First-principles data

Compound & Symmetry & Functional & Remark & Enthalpy of mixing ΔH_mix from the Fm-3m end members TiCo2Si and LiCo2Si [meV atom⁻¹] \\
\hline
LiTi3Co8Si4 & Pm-3m & r2SCAN & doubtful: it includes the strain energy of another functional's geometry & 7.658 \\